Computed values

compound, space group, system, theory, remark, result
hexagonal YAuGe, P63mc, geometry optimized at the r²SCAN level, HSE06 + Boltzmann transport with a constant mean free path, "not checked against measurements; its Fermi surface is small, so slight doping could change this greatly", "transverse Lorentz-force magnetoresistance Δρ/ρ (mean over three axes, B × MFP = 100 T nm) 3.0 %; transverse Lorentz-force magnetoresistance Δρ/ρ (mean over three axes, B × MFP = 1000 T nm) 130 %; orbital magnetoresistance with field parallel to current (average of three axes, B times mean free path = 100 T nm) 0.63 %; orbital magnetoresistance with field parallel to current (average of three axes, B times mean free path = 1000 T nm) 12 %"
F-terminated Si0.5Ge0.5(100)-(2×1) surface with one F per dimer atom, -, "etch step F2(g) → F (on a further Si) + F (on its neighbour Ge and a further Si), with the surface's Ge-Si parted (the first reaction of F2 near the Ge-Ge back bond of (*Ge)GeF3; once the site has reacted with 2 F2), 1.22 nm² surface cell", r2SCAN+rVV10, one random arrangement of the alloy, zero-point energy change upon adsorption prior to reaction 0.03 eV; difference in zero-point vibrational energy between the product and the separated reactants 0.06 eV
a shorted capacitor of polar (Pca21) Hf0.5Zr0.5O2 (001) between IrAl(110) electrodes, -, "8 cation planes thick, ordered alloy, CsCl-type IrAl strained to fit the film, abrupt single-domain model, polarization counted from cubic fluorite, polarized from bottom to top, with one O vacancy in the outermost layer at the bottom interface, one per 79 Å², neutral cell, planes counted from the interface that the polarization points away from", r2SCAN+rVV10, not checked against measurements, out-of-plane polar off-centering of cations relative to anions in cation plane 2 0.28 Å; out-of-plane polar off-centering of cations relative to anions in cation plane 3 0.30 Å; out-of-plane polar off-centering of cations relative to anions in cation plane 4 0.30 Å; out-of-plane polar off-centering of cations relative to anions in cation plane 5 0.30 Å; out-of-plane polar off-centering of cations relative to anions in cation plane 6 0.31 Å; out-of-plane polar off-centering of cations relative to anions in cation plane 7 0.32 Å
pristine (100) surface of TiN, -, "reaction AlMe3 → AlMe2* + Me* (AlMe3 = trimethylaluminium), 1.16 nm² supercell", RPBE//r2SCAN+rVV10, r2SCAN+rVV10 missed its lab check on barriers, "activation energy from the adsorbed state 1.49 eV; transition-state level, with the zero of energy at the separated reactants 0.99 eV"